r2SCAN on HSE06 geometries gives the Si_N-O_i complex in beta-Si3N4 (charge 0, spin 1/2, on the N site with 3 Si at a mean 1.74 Å, about C1 symmetry, nucleus: Si with 1 N at 2.07 Å and 1 Si at 2.27 Å, part of the defect and with the most spin) (remark: this charge is never the stable one) a site spin magnetisation (Voronoi-cell integration) of 0.628 electrons.
DFT-r2SCAN predicts that the H_i-H_i complex in α-Al2O3 in R-3c (charge 0, Ci symmetry, atom: one of the defect's two H, with 1 H as neighbours) has a highest local vibrational mode (LVM) frequency with only this atom allowed to move of 3443 cm^-1, a ν̃_E (intermediate-stiffness axis, all other atoms fixed) of 1231 cm^-1 and a lowest vibrational wavenumber from the single-atom partial Hessian (all other atoms frozen) of 792 cm^-1.
ωB97M-V/SMD//B3LYP-D4 gives Ge-H bond cleavage in GeH(SiH3)(OH)-H (SiGe cluster model) by aqueous OH⁻ (with 3 extra explicit water molecules and 1 M etchant, via an associative route) (remark: this method missed its lab check; no saddle was found, so a constrained structure stands in for it) a G_rel(TS2) at 25 °C (Ge–H bond rupture, isolated reactants = 0) of 99.6 kJ mol⁻¹.
DFT-PBEsol gives randomly distributed substitutional O on N sites in hexagonal TaN in P-6m2 (6% of N sites, equivalent to 2.9 per 100 total lattice sites) a crystal density of 15.2 g cm⁻³ and a volume change relative to the perfect crystal with the same number of lattice sites (uncertainty at least 0.5 percentage points) of 0.1 %.
r2SCAN on r2SCAN+rVV10 geometries predicts that a surface Cu atom (bonded to 9 Cu, and to Si of the adsorbate; level with the adsorbate-free surface's top heavy atom; Cu-Cu 2.47 to 2.57 Å, Cu-adsorbate Si 2.27 Å) beside reacted SiHCl3 (split into Cl2HSi (on Cu) and Cl (on Cu)) on clean (111) surface of copper (adsorption density 1.14 nm⁻²) (remark: other products may be lower) has a Bader atomic charge q(Cu) in the electronic ground state of -0.13 e and a Bader charge of Cu with the core hole (hole charge included) of 0.40 e.
rev-vdW-DF2 gives EtNH2 adsorbed on bare Ir(111) (molecular adsorption, coverage 0.98 nm⁻²) (remark: the same calculation in r2SCAN+rVV10 missed its lab check) an energy of adsorption, negative when adsorption is favorable of -1.53 eV.
optB88-vdW//r2SCAN+rVV10 gives the reaction O-H* + MoOF4 → O-MoOF3* + HF on a-Ta2O5 with a surface OH coverage of 4.7 per nm² (surface cell area 1.27 nm²) (remark: r2SCAN+rVV10 missed its lab check on barriers; a lower path may exist; a proton moves first, over the path's highest saddle; one patch of a glass that a learned potential made; the slab has a lower form) a transition-state energy (relative to the separated reactants, after a proton's move) of -1.19 eV and a transition-state energy of a proton's move on adsorption (relative to the separated reactants) of -1.16 eV.
DFT-r2SCAN gives a •Si≡C3 center with F added close to the interface of SiO2 with (11-20)-oriented 4H-SiC (0.8 Å deep in the 4H-SiC, measured from interface 1) (remark: one site in one model; the site was built around H, so may be tight; a lower structure may be missing; not checked against measurements) a passivation energy (negative if exothermic) relative to molecular F2, for EF at the 4H-SiC mid-gap of -5.62 eV and a passivation reaction energy (negative if exothermic) from HF, releasing 1/2 H2 (Fermi level at mid-gap of 4H-SiC) of -2.81 eV.
DFT-HSE06 gives V_O near the a-Al2O3/a-InGaZnO4 interface (0.4 Å into the amorphous Al2O3 from interface 2, total charge 0, reaction: the O vacancy + H2 → 2 H on its cations) (remark: one path at one site in one model; the H2 is bound to the site; the start is hardly a minimum; not checked against measurements) an energy barrier from the initial state to the transition state of 0.02 eV and a reaction energy (negative = exothermic) of -0.94 eV.
DFT-r2SCAN predicts that an added Tl atom in a-Si3N4 (charge state +1, averaged over cells) (remark: not checked against measurements; a learned potential made the glass; the guest binds to a flaw of the glass in some cells; a lower path may be missing) has a ΔE‡ for 10 Å migration from the lowest-energy site of 6.26 eV.
r2SCAN+rVV10 gives the etch step *PtCl + *Cl → PtCl2(g) (the Pt is an adatom, and takes Cl from the terrace) on Pt(111) with 5.6 Cl per nm² on its terrace (1.07 nm² cell) (remark: its electronic state is in doubt; the saddle may be that of another motion) a r(Pt-Cl) at the TS, bond formed of 3.44 Å, a r‡(Pt-Cl), shorter of two cleaved bonds of 2.31 Å, a Pt-Cl interatomic distance at the saddle point, longer of two bonds the reaction breaks of 2.84 Å and a lower-bound estimate of the imaginary harmonic frequency at the transition state of 68 cm^-1.
DFT-PBEsol predicts that substitutional Ti (Ta site) at the 1/2⟨111⟩ dislocation of edge character in cubic Ta in Im-3m (1/2⟨111⟩(110) slip system, dislocation line along ⟨112⟩, one defect every 8.0 Å along the dislocation) (remark: the same calculation in r2SCAN missed its lab check) has an Eb to the dislocation, positive if attractive of 0.35 eV.
scalar-relativistic r2SCAN gives an isolated neutral Cd–Xe atom pair (lowest electronic state found, positive when Xe carries the partial positive charge) a dipole at 2.4 Å internuclear separation of 3.62 D, a dipole at 2.6 Å internuclear separation of 2.95 D, a dipole at 2.8 Å internuclear separation of 2.31 D, a dipole at 3 Å internuclear separation of 1.75 D, a dipole at 3.25 Å internuclear separation of 1.19 D and a dipole at 3.5 Å internuclear separation of 0.77 D.
PBEsol on r2SCAN geometries predicts that one impact of a neutral 15 eV He atom on bare W(100) (incident along the normal, on a line that passes 0.19 Å from W 1.5 Å below the top and 0.21 Å from W 4.7 Å below the top, slab at 0 K, at the moment of the greatest force on the projectile) (remark: not checked against measurements; one trajectory, not a mean) has a relative potential energy (reference: substrate at rest, projectile far from the surface) of 13.45 eV.
ωB97X-D3(BJ) predicts that gaseous Ir(acac)(cod) (name: (acetylacetonato)(1,5-cyclooctadiene)iridium) has a centre-to-ligand Ir–O distance of 2.058 Å, a minimum Ir–C distance between central atom and ligand of 2.080 Å, a largest Ir–C separation between centre and ligand of 2.095 Å, an angle subtended at Ir by two O atoms of 91 ° and a O-Ir-cod angle of 135 degrees.
rev-vdW-DF2 gives SiH3N(CH3)2(ads) on TaSi2(10-12) with Si termination (remark: some starts fell apart, so it may be short-lived) an adsorption-induced change in zero-point energy of 0.03 eV, a q_Bader(ads) of -0.75 e, a change in work function due to adsorption of one adsorbate per 1.53 nm² of -0.80 eV and a harmonic ν_max of the adsorbate of 3033 cm^-1.